Relaxed structures from a DFT study of O on P's site at the Ga core of the 30° Shockley partial in GaP (F-43m)

They can include metastable forms and reference structures, such as a clean host or a free molecule. Learned potentials proposed many of the starting structures, and made any amorphous part.

The defect in the perfect supercell (Ga288OP287, charge +1), relaxed in r2SCAN:
576
Lattice="20.0321 -18.8864 0 20.0321 18.8864 0 0 0 15.4207" pbc="T T T"
P 20.027 -16.532 0.004
Ga 22.256 -15.742 0.003
P 15.581 -13.387 0.002
P 22.258 -13.381 0.003
Ga 17.807 -12.596 0.003
Ga 24.485 -12.592 0.003
P 11.13 -10.235 0.003
P 17.808 -10.235 0.003
P 24.489 -10.23 0.002
Ga 13.356 -9.446 0.004
Ga 20.033 -9.446 0.003
Ga 26.715 -9.444 0.003
P 13.356 -7.085 0.004
P 20.034 -7.084 0.002
P 26.715 -7.083 0.002
Ga 8.904 -6.298 0.004
Ga 15.581 -6.297 0.003
Ga 22.259 -6.297 0.002
Ga 28.934 -6.299 0.003
P 35.585 -3.957 0.026
P 8.901 -3.937 0.005
P 15.581 -3.936 0.003
P 22.264 -3.936 0
Ga 4.448 -3.15 0.005
Ga 11.128 -3.149 0.004
Ga 17.806 -3.148 0.002
Ga 24.488 -3.149 -0.001
P 4.449 -0.788 0.005
P 11.127 -0.787 0.004
P 17.804 -0.786 0.003
P 37.826 -0.796 0.007
Ga 6.676 0 0.004
Ga 13.353 0 0.003
Ga 20.029 0 0.001
Ga 33.388 -0.001 0.003
P 6.677 2.362 0.004
P 13.353 2.363 0.004
P 20.03 2.36 0.003
P 33.388 2.353 0.002
Ga 22.255 3.148 0.001
Ga 28.936 3.14 -0.001
Ga 35.614 3.14 0.004
Ga 8.903 3.15 0.003
Ga 15.577 3.151 0.004
P 8.905 5.515 0.004
P 15.578 5.515 0.005
P 22.257 5.508 0.004
P 28.938 5.5 0.001
Ga 11.128 6.302 0.003
Ga 17.806 6.294 0.006
Ga 24.482 6.295 0.003
Ga 31.162 6.292 0.003
P 11.132 8.67 0.006
P 17.807 8.656 0.01
P 24.484 8.654 0.005
Ga 20.034 9.441 0.008
Ga 26.71 9.44 0.004
Ga 13.35 9.46 0.001
P 13.365 11.836 0.025
P 20.032 11.802 0.011
P 26.71 11.801 0.005
Ga 15.601 12.576 0.034
Ga 22.259 12.589 0.007
P 22.251 14.95 0.006
Ga 17.789 15.735 0.001
Ga 20.026 18.882 0.003
Ga 18.921 -15.74 1.933
P 18.921 -13.38 1.931
P 25.596 -13.379 1.931
Ga 14.469 -12.596 1.93
Ga 21.147 -12.592 1.931
P 14.469 -10.235 1.93
P 21.149 -10.231 1.93
P 27.824 -10.231 1.932
Ga 10.017 -9.446 1.931
Ga 16.695 -9.446 1.93
Ga 23.375 -9.444 1.93
P 10.016 -7.085 1.932
P 16.695 -7.085 1.93
P 23.377 -7.082 1.928
P 30.054 -7.083 1.93
Ga 12.242 -6.297 1.931
Ga 18.92 -6.296 1.93
Ga 25.602 -6.296 1.928
P 32.304 -3.957 1.914
P 5.56 -3.937 1.933
P 12.241 -3.936 1.932
P 18.922 -3.935 1.929
P 25.639 -3.936 1.904
Ga 27.88 -3.151 1.888
Ga 7.788 -3.15 1.932
Ga 14.467 -3.148 1.931
Ga 21.147 -3.148 1.926
P 1.106 -0.79 1.931
P 7.788 -0.788 1.932
P 14.466 -0.787 1.931
P 21.144 -0.788 1.928
P 27.834 -0.797 1.909
P 34.501 -0.795 1.931
Ga 30.07 -0.056 1.888
Ga 3.335 -0.003 1.931
Ga 10.014 0 1.931
Ga 16.69 0.002 1.93
Ga 23.367 0.001 1.925
Ga 36.725 -0.002 1.937
P 30.062 2.318 1.905
P 3.336 2.358 1.931
P 10.014 2.362 1.931
P 16.69 2.364 1.932
P 23.369 2.36 1.927
P 36.726 2.357 1.932
Ga 5.563 3.145 1.931
Ga 12.239 3.15 1.931
Ga 18.916 3.148 1.931
Ga 25.593 3.148 1.925
Ga 32.275 3.141 1.928
P 12.24 5.514 1.931
P 18.917 5.508 1.934
P 25.596 5.507 1.929
P 32.275 5.5 1.928
Ga 7.79 6.293 1.933
Ga 14.464 6.303 1.931
Ga 21.143 6.294 1.933
Ga 27.823 6.291 1.928
P 14.464 8.67 1.932
P 21.145 8.655 1.936
P 27.824 8.651 1.931
Ga 10.015 9.442 1.937
Ga 16.697 9.435 1.941
Ga 23.371 9.442 1.933
P 23.37 11.802 1.935
Ga 18.927 12.588 1.942
Ga 25.597 12.588 1.933
P 18.904 14.948 1.933
Ga 21.136 15.736 1.932
Ga 32.285 -6.312 1.964
Ga 34.518 -3.155 1.964
P 16.705 11.794 1.954
P 22.274 -3.935 3.846
P 28.944 -3.942 3.84
Ga 24.504 -3.149 3.834
Ga 31.16 -3.149 3.829
P 24.49 -0.79 3.846
P 31.169 -0.795 3.84
Ga 26.713 -0.004 3.84
P 26.713 2.354 3.846
Ga 28.943 3.127 3.835
P 28.941 5.491 3.847
P 20.032 -16.527 3.86
Ga 22.259 -15.74 3.86
P 15.583 -13.38 3.858
P 22.258 -13.38 3.859
Ga 17.809 -12.591 3.858
Ga 24.484 -12.594 3.859
P 11.131 -10.235 3.857
P 17.809 -10.231 3.858
P 24.484 -10.232 3.858
Ga 13.357 -9.446 3.858
Ga 20.035 -9.444 3.857
Ga 26.709 -9.447 3.858
P 13.356 -7.085 3.859
P 20.036 -7.082 3.856
P 26.712 -7.085 3.856
Ga 8.903 -6.298 3.86
Ga 15.582 -6.297 3.858
Ga 22.261 -6.296 3.854
Ga 28.936 -6.303 3.854
P 8.899 -3.937 3.861
P 15.581 -3.935 3.858
P 35.623 -3.941 3.884
Ga 4.446 -3.15 3.861
Ga 11.126 -3.149 3.86
Ga 17.807 -3.147 3.857
P 4.447 -0.79 3.86
P 11.126 -0.787 3.859
P 17.804 -0.784 3.858
P 37.839 -0.789 3.862
Ga 0.001 0 3.861
Ga 6.674 -0.003 3.859
Ga 13.352 0 3.858
Ga 20.029 0 3.855
Ga 33.393 0 3.855
P 6.675 2.358 3.859
P 13.352 2.363 3.859
P 20.03 2.361 3.858
P 33.39 2.358 3.856
Ga 8.901 3.145 3.859
Ga 22.255 3.148 3.856
Ga 35.616 3.148 3.859
Ga 15.576 3.152 3.859
P 8.902 5.506 3.86
P 15.576 5.515 3.861
P 22.256 5.508 3.86
Ga 11.126 6.292 3.861
Ga 17.805 6.292 3.863
Ga 24.482 6.295 3.857
Ga 31.162 6.291 3.855
P 11.129 8.654 3.862
P 17.806 8.653 3.869
P 24.483 8.655 3.861
Ga 13.355 9.434 3.87
Ga 20.032 9.441 3.864
Ga 26.71 9.44 3.859
P 13.363 11.794 3.884
P 20.034 11.802 3.869
P 26.709 11.801 3.861
Ga 15.587 12.585 3.876
Ga 22.26 12.589 3.865
P 22.249 14.95 3.862
Ga 17.814 15.738 3.871
Ga 18.922 -15.739 5.787
P 18.92 -13.379 5.787
P 25.595 -13.38 5.787
Ga 14.47 -12.591 5.785
Ga 21.146 -12.592 5.786
P 14.47 -10.232 5.786
P 21.146 -10.232 5.786
P 27.821 -10.233 5.786
Ga 10.018 -9.447 5.785
Ga 16.697 -9.444 5.786
Ga 23.371 -9.446 5.785
P 10.017 -7.086 5.787
P 16.697 -7.083 5.786
P 23.372 -7.085 5.783
P 30.048 -7.087 5.784
Ga 12.243 -6.298 5.787
Ga 18.922 -6.296 5.784
Ga 25.595 -6.299 5.78
Ga 32.271 -6.302 5.799
P 5.555 -3.937 5.791
P 12.241 -3.936 5.787
P 18.926 -3.934 5.782
P 25.599 -3.938 5.773
P 32.28 -3.941 5.761
Ga 7.784 -3.151 5.789
Ga 14.467 -3.148 5.786
Ga 21.153 -3.148 5.776
Ga 27.817 -3.146 5.759
Ga 34.504 -3.145 5.8
P 1.111 -0.789 5.789
P 7.786 -0.789 5.788
P 14.465 -0.785 5.787
P 21.147 -0.788 5.78
P 27.823 -0.788 5.771
P 34.502 -0.788 5.784
Ga 3.338 -0.002 5.788
Ga 10.013 -0.003 5.787
Ga 16.69 0.004 5.786
Ga 23.371 -0.001 5.774
Ga 30.044 0.002 5.759
Ga 36.73 0.002 5.788
P 3.337 2.358 5.787
P 10.013 2.359 5.787
P 16.688 2.368 5.79
P 23.372 2.358 5.78
P 30.051 2.358 5.773
P 36.727 2.36 5.786
Ga 5.564 3.145 5.787
Ga 12.239 3.146 5.788
Ga 18.916 3.148 5.787
Ga 25.596 3.146 5.774
Ga 32.276 3.149 5.781
P 12.24 5.508 5.789
P 18.916 5.508 5.791
P 25.598 5.505 5.781
P 32.276 5.507 5.784
Ga 7.788 6.291 5.787
Ga 14.465 6.294 5.794
Ga 21.143 6.295 5.788
Ga 27.826 6.286 5.777
P 27.825 8.647 5.783
P 14.467 8.655 5.799
P 21.143 8.656 5.793
Ga 10.014 9.437 5.788
Ga 16.694 9.439 5.797
Ga 23.37 9.442 5.789
P 16.696 11.801 5.802
P 23.369 11.803 5.793
Ga 18.922 12.589 5.797
Ga 25.596 12.588 5.79
P 18.919 14.949 5.8
Ga 21.145 15.737 5.794
P 20.031 -16.528 7.715
Ga 22.258 -15.741 7.715
P 15.583 -13.379 7.714
P 22.258 -13.38 7.715
Ga 17.809 -12.591 7.714
Ga 24.483 -12.594 7.714
P 11.131 -10.234 7.714
P 17.809 -10.231 7.714
P 24.483 -10.233 7.713
Ga 13.357 -9.445 7.714
Ga 20.035 -9.444 7.714
Ga 26.708 -9.449 7.712
P 13.357 -7.085 7.714
P 20.035 -7.083 7.713
P 26.707 -7.086 7.71
Ga 8.904 -6.298 7.715
Ga 15.582 -6.296 7.713
Ga 22.26 -6.298 7.712
Ga 28.928 -6.302 7.703
P 8.901 -3.937 7.715
P 15.583 -3.935 7.712
P 22.259 -3.937 7.708
P 28.93 -3.938 7.691
P 35.609 -3.937 7.73
Ga 4.442 -3.151 7.722
Ga 11.127 -3.149 7.715
Ga 17.81 -3.147 7.71
Ga 24.48 -3.147 7.698
Ga 31.142 -3.136 7.659
P 4.446 -0.79 7.718
P 11.127 -0.787 7.715
P 17.806 -0.786 7.712
P 24.481 -0.788 7.705
P 31.161 -0.783 7.691
P 37.838 -0.789 7.716
Ga 0.001 -0.001 7.716
Ga 6.674 -0.003 7.716
Ga 13.352 0.001 7.715
Ga 20.032 -0.001 7.709
Ga 26.7 0.005 7.693
Ga 33.39 0.007 7.703
P 6.674 2.358 7.716
P 13.352 2.364 7.717
P 20.032 2.36 7.712
P 26.708 2.361 7.705
P 33.389 2.362 7.71
Ga 8.9 3.145 7.715
Ga 22.257 3.146 7.709
Ga 28.932 3.148 7.698
Ga 35.617 3.149 7.713
Ga 15.575 3.156 7.72
P 8.901 5.507 7.715
P 15.573 5.522 7.728
P 22.258 5.506 7.713
P 28.938 5.505 7.709
Ga 11.126 6.293 7.716
Ga 17.803 6.295 7.72
Ga 24.484 6.293 7.71
Ga 31.164 6.292 7.712
P 11.128 8.655 7.716
P 17.803 8.657 7.725
P 24.485 8.653 7.715
Ga 13.352 9.442 7.725
Ga 20.03 9.443 7.722
Ga 26.712 9.437 7.712
P 13.354 11.806 7.73
P 20.029 11.804 7.726
P 26.71 11.799 7.715
Ga 15.583 12.588 7.727
Ga 22.257 12.59 7.721
P 22.242 14.95 7.729
Ga 17.805 15.738 7.726
Ga 18.921 -15.74 9.642
P 18.92 -13.38 9.643
P 25.595 -13.38 9.643
Ga 14.47 -12.594 9.642
Ga 21.147 -12.593 9.643
P 14.47 -10.234 9.642
P 21.147 -10.232 9.642
P 27.82 -10.231 9.642
Ga 10.018 -9.446 9.641
Ga 16.695 -9.446 9.642
Ga 23.373 -9.446 9.642
P 10.017 -7.085 9.642
P 16.695 -7.085 9.641
P 23.374 -7.084 9.641
P 30.043 -7.086 9.633
Ga 12.243 -6.297 9.642
Ga 18.921 -6.297 9.641
Ga 25.599 -6.301 9.638
P 5.561 -3.938 9.645
P 12.242 -3.936 9.642
P 18.922 -3.935 9.64
P 25.588 -3.939 9.633
P 32.289 -3.947 9.598
Ga 7.788 -3.149 9.643
Ga 14.469 -3.148 9.64
Ga 21.146 -3.148 9.638
Ga 27.796 -3.136 9.595
P 1.103 -0.791 9.648
P 7.788 -0.788 9.643
P 14.467 -0.787 9.641
P 21.144 -0.788 9.638
P 27.812 -0.782 9.627
P 34.5 -0.783 9.634
Ga 3.333 -0.004 9.646
Ga 10.014 0 9.643
Ga 16.692 0.001 9.64
Ga 23.366 0 9.634
Ga 30.027 0.018 9.596
Ga 36.73 0.003 9.64
P 3.335 2.357 9.644
P 10.015 2.364 9.644
P 16.692 2.363 9.643
P 23.37 2.36 9.637
P 30.048 2.367 9.633
P 36.725 2.36 9.642
Ga 5.562 3.145 9.643
Ga 18.918 3.147 9.641
Ga 25.593 3.149 9.634
Ga 32.279 3.145 9.639
Ga 12.24 3.152 9.645
P 12.239 5.517 9.647
P 18.919 5.508 9.645
P 25.597 5.507 9.639
P 32.276 5.503 9.642
Ga 7.788 6.292 9.642
Ga 21.145 6.293 9.642
Ga 27.823 6.291 9.639
P 21.146 8.654 9.646
P 27.824 8.651 9.641
Ga 10.012 9.436 9.64
Ga 23.372 9.441 9.643
P 23.371 11.801 9.646
Ga 25.598 12.587 9.644
Ga 32.264 -6.315 9.655
Ga 34.514 -3.134 9.655
Ga 14.459 6.318 9.658
P 14.453 8.693 9.673
Ga 16.69 9.443 9.653
P 16.691 11.804 9.654
Ga 18.917 12.591 9.654
P 18.879 14.951 9.674
Ga 21.12 15.736 9.659
Ga 30.975 -3.018 11.242
P 20.025 -16.533 11.571
Ga 22.255 -15.743 11.572
P 15.58 -13.386 11.571
P 22.258 -13.381 11.57
Ga 17.807 -12.596 11.57
Ga 24.485 -12.593 11.571
P 11.13 -10.234 11.569
P 17.807 -10.235 11.57
P 24.488 -10.23 11.57
Ga 13.356 -9.446 11.569
Ga 20.033 -9.447 11.569
Ga 26.714 -9.444 11.571
P 13.356 -7.085 11.569
P 20.034 -7.085 11.569
P 26.717 -7.081 11.57
Ga 8.904 -6.298 11.57
Ga 15.582 -6.297 11.569
Ga 22.259 -6.298 11.568
Ga 28.946 -6.317 11.565
P 8.902 -3.937 11.57
P 15.581 -3.936 11.569
P 22.262 -3.937 11.566
P 28.897 -3.948 11.56
P 35.512 -3.945 11.631
Ga 4.448 -3.15 11.572
Ga 11.129 -3.149 11.569
Ga 17.807 -3.148 11.568
Ga 24.484 -3.146 11.566
P 4.449 -0.788 11.571
P 11.128 -0.787 11.57
P 17.805 -0.787 11.568
P 24.48 -0.787 11.563
P 37.82 -0.797 11.575
P 31.16 -0.749 11.56
Ga 6.676 0 11.571
Ga 13.353 0 11.569
Ga 20.03 -0.001 11.566
Ga 26.699 0.005 11.559
Ga 33.409 -0.006 11.565
P 6.677 2.363 11.57
P 13.353 2.363 11.57
P 20.031 2.36 11.568
P 26.707 2.361 11.563
P 33.386 2.35 11.571
Ga 22.256 3.147 11.566
Ga 28.932 3.143 11.567
Ga 35.614 3.14 11.572
Ga 8.903 3.152 11.571
Ga 15.578 3.152 11.57
P 8.906 5.517 11.571
P 15.578 5.516 11.574
P 22.258 5.507 11.569
P 28.937 5.502 11.567
Ga 11.13 6.305 11.575
Ga 17.806 6.295 11.573
Ga 24.483 6.294 11.568
Ga 31.162 6.292 11.568
P 11.13 8.676 11.574
P 17.806 8.656 11.576
P 24.485 8.654 11.57
Ga 20.034 9.441 11.574
Ga 26.711 9.44 11.569
Ga 13.337 9.499 11.609
P 20.031 11.802 11.577
P 26.71 11.8 11.571
P 13.329 11.9 11.631
Ga 15.581 12.589 11.576
Ga 22.258 12.588 11.574
P 22.25 14.949 11.575
Ga 17.747 15.735 11.609
Ga 20.023 18.88 11.575
Ga 18.903 -15.762 13.498
P 18.911 -13.396 13.497
P 25.608 -13.366 13.497
Ga 14.469 -12.595 13.497
Ga 21.14 -12.601 13.497
P 14.469 -10.235 13.497
P 21.144 -10.238 13.497
P 27.852 -10.195 13.498
Ga 10.017 -9.446 13.497
Ga 16.695 -9.446 13.497
Ga 23.37 -9.448 13.497
Ga 30.086 -9.389 13.501
P 10.017 -7.085 13.498
P 16.695 -7.085 13.496
P 23.373 -7.085 13.495
P 30.11 -6.987 13.504
Ga 12.243 -6.297 13.497
Ga 18.92 -6.297 13.496
Ga 25.598 -6.3 13.497
P 5.561 -3.937 13.499
P 12.242 -3.936 13.497
P 18.921 -3.936 13.495
P 25.605 -3.938 13.492
Ga 7.788 -3.149 13.498
Ga 14.467 -3.148 13.496
Ga 21.146 -3.148 13.494
Ga 27.821 -3.135 13.508
P 34.43 -0.879 13.504
P 1.109 -0.789 13.499
P 7.789 -0.788 13.498
P 14.466 -0.787 13.496
P 21.144 -0.788 13.494
P 27.815 -0.784 13.487
Ga 36.686 -0.057 13.501
Ga 3.338 0.001 13.498
Ga 10.015 0 13.497
Ga 16.691 0.002 13.496
Ga 23.366 0.001 13.492
Ga 30.033 -0.007 13.508
P 30.052 2.349 13.492
P 36.701 2.318 13.498
P 3.341 2.363 13.498
P 10.015 2.363 13.497
P 16.691 2.364 13.497
P 23.369 2.36 13.494
Ga 12.24 3.15 13.498
Ga 18.917 3.147 13.496
Ga 25.592 3.148 13.493
Ga 32.276 3.144 13.498
Ga 5.569 3.155 13.498
P 12.241 5.514 13.499
P 18.919 5.508 13.499
P 25.596 5.507 13.495
P 32.275 5.502 13.495
Ga 7.804 6.317 13.498
Ga 14.464 6.303 13.499
Ga 21.145 6.294 13.498
Ga 27.823 6.291 13.495
P 14.467 8.671 13.504
P 21.145 8.655 13.501
P 27.824 8.651 13.497
Ga 16.698 9.444 13.504
Ga 23.372 9.441 13.499
P 16.691 11.805 13.508
P 23.371 11.802 13.501
Ga 18.919 12.585 13.505
Ga 25.598 12.588 13.499
P 18.905 14.946 13.505
Ga 21.138 15.738 13.5
Ga 32.323 -6.069 13.587
Ga 34.301 -3.272 13.587
O 32.459 -4.067 13.819
Ga 31.335 -3.272 15.292
P 29.035 -3.946 15.362
P 31.203 -0.88 15.362
P 24.482 -0.789 15.418
Ga 26.702 0.003 15.419
P 26.709 2.36 15.418
